[revPBE+D3(BJ)] Ga4P3As (Cm), +3% uniaxial strain along [010], other dimensions held: hole mass (harmonic mean over directions) = 0.189 m_e
[DFT (PBE)] CuPdSn (No. 139): resistivity times mean free path, ρλ (along c) = 16.92 10⁻¹⁶ Ω m²
[DFT (PBEsol)] Ag6InSn (No. 123): volume = 18 Å³/atom
[DFT (PBE)] Ba3Ti2SnO9 (No. 65), +2.4% uniaxial strain along [100]: volume = 14 Å³/atom
[r2SCAN meta-GGA] rutile MgF2 (P42/mnm): calculated smallest direct gap = 7.795 eV [experiment: band gap = 12.0 eV]
[PW91] CsTiCl3 (No. 194): density of states within about 0.2 eV of the Fermi level = 0.518 states/eV per atom, spin polarisation near the Fermi level = 87.20 %
[DFT (PBEsol)] SiO2 (No. 180), +0.75% shear strain between [1-100] and [11-20] (remark: doubtful): hole mass (harmonic mean over directions) = 2.974 m_e
[PBE+U] KLiCoF4 (No. 173): lattice constant a = 5.491 Å, lattice constant c = 9.355 Å
[PET-MAD-S 1.6 (machine-learned potential)] MgTa2O6 (No. 136), +3.6% uniaxial strain along [001]: energy relative to the unstrained cell = 13.42 meV/atom, uniaxial stress, positive in tension = 10.47 GPa
[r2SCAN meta-GGA] WMoO6, two-dimensional crystal, +2% biaxial strain in its plane: hole mass (harmonic mean over directions) = 1.209 m_e, energy relative to the unstrained cell = 8.090 meV/atom, mean in-plane stress, positive in tension = 3.714 N/m
[PET-OMat-S (machine-learned potential)] LaAlTa2S8 (Cm), -1% biaxial strain in the (001) plane: volume = 24 Å³/atom
[GFN1-xTB (tight binding)] GeSi4C4Sn (P3m1): volume = 14 Å³/atom
[rSCAN] Al3AgSn (Cm), at 10 GPa: density of states within about 0.2 eV of the Fermi level = 0.337 states/eV per atom
[PBE+D3(BJ)] P2Se3 (No. 14): electron effective mass = 0.31 m_e
[PBE+D3(BJ)] MgO, -1.6% uniaxial strain along [111]: mean electronic relative permittivity = 3.143, long-wavelength refractive index (mean over directions) = 1.773, birefringence (extraordinary less ordinary index) = -0.009 [experiment: unstrained MgO (Fm-3m): electronic permittivity = 3.01 (single crystal, two-oscillator Lorentz fit, IR reflectance dispersion analysis); unstrained MgO (periclase, Fm-3m): refractive index = 1.74 (visible light)]
[DFT (PBEsol)] WO3 (No. 221), +0.5% biaxial strain in the (001) plane: energy relative to the unstrained cell = 1.314 meV/atom, mean in-plane stress, positive in tension = 3.313 GPa